Simulation summary

We ran DFT (LDA) on the (110) face of tetragonal InNb3 (space group P4/mmm) (12.0 Å film) and found that its density of states within about 0.2 eV of the Fermi level is 0.898 states/eV per atom. We ran DFT-PBEsol on orthorhombic NaC (space group Immm) and found that its computed smallest direct gap is 3.399 eV.